Computed values

| crystal | symmetry | case | theory | ΔV$_{rel}$(Al_i) [Å3] | net cell magnetic moment change ΔM for one added Al atom [μ_B] |
|---|---|---|---|---|---|
| ordered Hg$_{0.5}$Cd$_{0.5}$Te | P$\bar{4}$m2 | Al interstitial defect | r²SCAN+rVV10 | 37.4 | 0.00 |